Computed values

mBEEF run on V4Ru4Ni5 intermetallic (space group I4/m), (100) face, 13.8 Å film finished: DOS near EF (about ±0.2 eV) = 0.879 states/eV per atom
HSE06 hybrid DFT run on Ti3Mo3Al2 intermetallic (space group R32) finished: DOS near EF (about ±0.2 eV) = 0.667 states/eV per atom
r²SCAN+SOC run on Ru4RhAl5 intermetallic (space group P4/m) finished: DOS near EF (about ±0.2 eV) = 0.657 states/eV per atom
r2SCAN meta-GGA run on CFeLaN (100) surface (space group P4/nmm), 7.2 Å film finished: DOS near EF (about ±0.2 eV) = 0.497 states/eV per atom
BEEF-vdW run on VSn (space group I4/mmm), (001) surface, 14.8 Å film finished: DOS near EF (about ±0.2 eV) = 0.650 states/eV per atom
DFT (PBEsol) run on Hf3Ir2CuAl3 (space group P-62m) (remark: doubtful) finished: DOS near EF (about ±0.2 eV) = 0.360 states/eV per atom
HSE06 hybrid DFT run on Ta5RhPt4 intermetallic (space group P4/mmm), (110) face, 7.9 Å film finished: DOS near EF (about ±0.2 eV) = 0.835 states/eV per atom
DFT (PBEsol) run on barium copper phosphide BaCu4P2 (space group R-3m), (10-11) face, 6.9 Å film (remark: doubtful: the cells may differ in a second way, such as a distortion that only some of them made, so their differences needn't come from the stated change) finished: DOS near EF (about ±0.2 eV) = 0.225 states/eV per atom
MS0 run on Nb2Co2In intermetallic (space group P4/mbm) finished: DOS near EF (about ±0.2 eV) = 0.724 states/eV per atom
HSE06 hybrid DFT run on Y4Ru2Ag intermetallic (space group R-3m) finished: DOS near EF (about ±0.2 eV) = 0.461 states/eV per atom
r2SCAN meta-GGA run on TaRh intermetallic, (001)-oriented film, about 11 Å thick ({0001} on the underlying hexagonal axes), with Ir for the outermost Rh finished: DOS near EF (about ±0.2 eV) = 0.633 states/eV per atom
SG4 run on La2RhGa intermetallic (space group P21/m) finished: DOS near EF (about ±0.2 eV) = 0.813 states/eV per atom
HSE06 hybrid DFT run on Pt8PdAl2 intermetallic (space group C2/m), (001) face, 11.9 Å film finished: DOS near EF (about ±0.2 eV) = 0.562 states/eV per atom
HISS run on HfZr2Ag, (110) film, about 9 Å thick, with Ti for the outermost Zr finished: DOS near EF (about ±0.2 eV) = 0.502 states/eV per atom, spin polarisation of the electronic states near the Fermi level = 26.71 %, maximum local spin moment = 1.617 μ_B
r²SCAN+rVV10 run on Hf2TaIr intermetallic (space group P4/mmm) finished: DOS near EF (about ±0.2 eV) = 0.761 states/eV per atom, avg. Fermi velocity vF = 4.121 10⁵ m/s
DFT (PBEsol) run on OSiZr3 (100) surface (space group Cmcm), 7.0 Å film finished: DOS near EF (about ±0.2 eV) = 0.753 states/eV per atom
HSE06 hybrid DFT run on Fe4Rh5Zn intermetallic (space group P4/mmm), (110) face, 8.4 Å film finished: DOS near EF (about ±0.2 eV) = 0.265 states/eV per atom, spin polarisation of the electronic states near the Fermi level = -38.19 %, maximum local spin moment = 3.692 μ_B
BEEF-vdW run on TiAl5 (space group Cmmm), (010) surface, 12.5 Å film finished: DOS near EF (about ±0.2 eV) = 0.485 states/eV per atom
rVV10 run on W2Mo5 intermetallic (space group I4/mmm), (001) face, 11.0 Å film (remark: doubtful) finished: DOS near EF (about ±0.2 eV) = 0.865 states/eV per atom
r2SCAN meta-GGA run on Sc4Ir2Pt intermetallic (space group R-3m), (10-11) face, 3.8 Å film finished: DOS near EF (about ±0.2 eV) = 0.736 states/eV per atom
MGGAC run on platinum boride PtB (space group P-3m1), (11-20) face, 6.1 Å film finished: DOS near EF (about ±0.2 eV) = 0.252 states/eV per atom
r²SCAN+rVV10 run on TaNiB (space group Cmcm), (001) surface, 9.1 Å film (remark: doubtful) finished: DOS near EF (about ±0.2 eV) = 0.597 states/eV per atom
r2SCAN meta-GGA run on MgNi2P2 (space group I4/mmm) finished: DOS near EF (about ±0.2 eV) = 0.408 states/eV per atom
DFT (PBEsol) run on Hf2NiCu3Ga2 (space group P3m1), (11-20) surface, 4.1 Å film finished: DOS near EF (about ±0.2 eV) = 0.701 states/eV per atom
HSE06 hybrid DFT run on Nb8Fe intermetallic (space group Fmmm), (010) face, 14.5 Å film finished: DOS near EF (about ±0.2 eV) = 0.741 states/eV per atom
r2SCAN meta-GGA run on RuCo6 intermetallic (space group R-3), (10-11) face, 8.3 Å film finished: DOS near EF (about ±0.2 eV) = 0.816 states/eV per atom, spin polarisation of the electronic states near the Fermi level = -67.02 %, maximum local spin moment = 2.187 μ_B
r2SCAN meta-GGA run on gadolinium platinum silicide GdPt2Si2 (space group P4/nmm), (100) face, 4.2 Å film finished: DOS near EF (about ±0.2 eV) = 0.592 states/eV per atom, spin polarisation of the electronic states near the Fermi level = -11.22 %, maximum local spin moment = 6.827 μ_B
HSE06 hybrid DFT run on scandium cobalt tin germanide ScCo4Sn2Ge4 (space group I-42m), (100) face, 9.7 Å film finished: DOS near EF (about ±0.2 eV) = 0.200 states/eV per atom
DFT (PBEsol) run on O2SbSm2 (space group I4/mmm) finished: DOS near EF (about ±0.2 eV) = 3.282 states/eV per atom, spin polarisation of the electronic states near the Fermi level = 95.82 %, maximum local spin moment = 5.120 μ_B
r2SCAN meta-GGA run on Ti3Ru2Pt intermetallic (space group P4/mmm), (101) face, 11.7 Å film finished: DOS near EF (about ±0.2 eV) = 0.739 states/eV per atom
WC run on copper phosphide CuP4 (space group P21/c), (010) face, 4.8 Å film finished: DOS near EF (about ±0.2 eV) = 0.425 states/eV per atom
DFT (PBEsol) run on Au6Ag5Sn, (010) film, about 9 Å thick ({11-20} on the underlying hexagonal axes), with Pd for the outermost Ag (remark: doubtful) finished: DOS near EF (about ±0.2 eV) = 0.367 states/eV per atom